Calculated properties

The reaction GaCl3 → GaCl2* + Cl* on amorphous HfO₂ with 6.7×10¹⁴ OH/cm² (1.19 nm² surface unit cell) was studied in ωB97M-V//r2SCAN+rVV10 (remark: not checked against measurements; one patch of a glass that a learned potential made; other bonds change too), where its ΔE, separated reactants → adsorbed products equals -2.07 eV.